Q: What does r2SCAN molecular dynamics give for one impact of a neutral 5 eV H atom on adsorbate-free amorphous Al2O3 (incident along the normal, on a line that passes 0.79 Å from O 0.6 Å below the top and 0.88 Å from Al 1.2 Å below the top, slab at 0 K) (remark: not checked against measurements; one trajectory, not a mean; a learned potential made the glass)?
A: The kinetic energy of the reflected H is 3.72 eV, the share of its energy that the reflected H keeps is 74.5 %, the exit angle of the reflected H (from the normal) is 54 degrees and the scattering angle of the reflected H (from its incident direction) is 126 degrees.